First-principles data

* isolated slab with 6 metal-atom layers built from bulk ferroelectric Pca21 HfO<sub>2</sub> in the (001) orientation, c-axis polarization, 26 Å² cell, 3 H<sub>2</sub>O added to each surface, 1 H⁺ relocated from the positively poled to the negatively poled surface: r2SCAN+rVV10 (remark: not checked against measurements) surface stress f<sub>xx</sub> (x along the 5.01 Å cell edge, tensile > 0) -0.12 N/m, surface stress in the in-plane direction orthogonal to the 5.01 Å edge of the surface cell (positive values tensile) -1.61 N/m, shear surface stress along the 5.01 Å cell edge (absolute value) 0.48 N/m